{"compound": "ruthenium(0001) in contact with bixbyite-structured indium oxide (110)", "method": "r2SCAN+rVV10", "interfacial spacing d [Å]": 1.53}
{"compound": "cubic strontium oxide (100) on hexagonal gallium(II) sulfide (0001)", "method": "r2SCAN+rVV10 with HSE06 band edges", "VBO (SrO − GaS) [eV]": 0.87, "CBO (SrO − GaS) [eV]": 3.37}
{"compound": "CuGa2/InAlP2(001) metal-semiconductor junction", "method": "r2SCAN with HSE06 band edges", "remark": "this method failed its lab check", "barrier height ΦBn [eV]": 1.19, "barrier height ΦBp [eV]": 1.04}
{"compound": "H as an interstitial at the interface of C49-TiSi2(131) on Si(111)", "system": "1.3×10¹⁴ per cm²", "method": "DFT (r2SCAN)", "remark": "an idealized interface; this method failed its lab check", "energy of an interstitial in bulk Si relative to the main interface site [eV]": 1.65, "relative energy of the interface interstitial (main interface site as zero) [eV]": 0.00, "interstitial impurity energy in bulk C49-TiSi2 relative to the main interface site [eV]": 1.16, "ΔE(X_Si, bulk C49-TiSi2), referenced to the main interface site [eV]": 1.17}
{"compound": "PdH on α-Ga2O3(0001)", "method": "r2SCAN with HSE06 band edges", "remark": "this method failed its lab check", "barrier height ΦBn [eV]": 1.92, "barrier height ΦBp [eV]": 2.70}
{"compound": "GaAs0.0625P0.375Sb0.5625/Zn0.125Cd0.875S on InP(110)", "method": "HSE06 + SOC", "remark": "this method failed a lab check: barrier for electrons", "CBO (Zn0.125Cd0.875S − GaAs0.0625P0.375Sb0.5625) [eV]": -0.562}
{"compound": "cubic yttrium dodecaboride (100) on an orthorhombic BiGaO3(001) substrate", "method": "r2SCAN+rVV10", "minimum interfacial distance [Å]": 1.42, "interfacial dipole energy [eV]": -0.22}
{"compound": "cubic tantalum(100) on a monoclinic Ag2SiS3(001) substrate", "method": "r2SCAN+rVV10", "remark": "this method failed a lab check: work of separation", "ideal work of separation [J/m2]": 2.65}
{"compound": "Ag(001) on SnO2-ended BaSnO3(001) (cubic perovskite structure)", "method": "r2SCAN+rVV10", "remark": "this method failed a lab check: a work of adhesion's change between two substrates", "ideal work of separation [J/m2]": 1.23, "adhesion energy Wad (capped at twice the metal's surface energy) [J/m2]": 1.23, "contact angle θ [degrees]": 93}
{"compound": "Pnma PdSi(011) on Pm-3m TbHg(110)", "method": "r2SCAN+rVV10", "ideal work of separation [J/m2]": 2.47, "minimum interfacial distance [Å]": 2.63, "ΔΦ (PdSi relative to TbHg) [eV]": 1.17}
{"compound": "lead(111) in contact with rutile-structured titanium dioxide (101)", "method": "r2SCAN+rVV10", "remark": "this method failed a lab check: a work of adhesion's change between two substrates", "ideal work of separation [J/m2]": 0.46, "adhesion energy Wad (capped at twice the metal's surface energy) [J/m2]": 0.46, "contact angle θ [degrees]": 91}
{"compound": "interface between a-ZrO1.71N0.19 and 3C-SiC", "method": "dielectric-dependent PBE0", "remark": "a learned potential made the glass; this method failed its lab check", "calculated dielectric film band gap (Eg) [eV]": 4.736}